Computed values

Compound  Space group  Functional  Bulk modulus [GPa]
InCdSbTe  Pmm2  r2SCAN meta-GGA  40
Cu3TlSe2  C2/m  r2SCAN meta-GGA  45
RuBaO4  P21/c  r2SCAN meta-GGA  49
Co5Fe  Cmmm  r2SCAN meta-GGA  205
Zr8O3N2  C2/m  r2SCAN meta-GGA  183
NiCuGa4  I4/mcm  r2SCAN meta-GGA  109
AlIn2N3  Imm2  r2SCAN+rVV10  164
BiGdTe3  R3m  r2SCAN meta-GGA  22